Computed values

compound & symmetry & case & method & density of states within about 0.2 eV of the Fermi level [states/eV per atom] & spin polarisation near the Fermi level [%] & largest spin moment on one atom [μB] \\
\hline
Si$_{2}$VZr$_{2}$ (100) surface & P4/mbm & slab thickness = 6.6 Å & SOGGA & 0.725 & -10.69 & 1.834 \\